silver gallium telluride (AgGaTe<sub>2</sub>) (P2<sub>1</sub>/c), (100)-oriented surface, 7.6-Å-thick slab
functional: HISS+SOC
calculated energy gap: 2.29 eV
experiment: bulk AgGaTe2 (chalcopyrite, I-42d): band gap = 1.32 eV (300 K)

Ag2Cu3Al (P2/m)
functional: HSE12
calculated energy gap: 0.00 eV